DFT results

amorphous SiO2 with 4.1 OH per nm², reaction O-H* + Hf(MeCp)2Me2 → O-Hf(MeCp)2Me* + CH4 (Hf(MeCp)2Me2 = dimethylbis(methylcyclopentadienyl)hafnium) at a full inhibitor layer of bis(dimethylamino)dimethylsilane (bound by SiMe2(NMe2)2 + H* → SiC4H12N* + C2H7N; 2.1 per nm²), 1.45 nm² cell, gas at 10 Pa by transition-state theory on HSE06-D3(BJ)//r2SCAN+rVV10 (remark: not checked against measurements; one patch of a glass that a learned potential made; the slab has a lower form; with estimated vibrations) → kB T² d ln k/dT for the reaction from the adsorbed state at 250 °C 1.76 eV, log10 of the surface reaction rate constant relative to the adsorbed state, k in s⁻¹, T = 250 °C -5.5, log10 of the rate constant of the reverse reaction in s⁻¹ at 250 °C -6.1, log10 γ (γ = reaction probability per collision) at 250 °C -15.6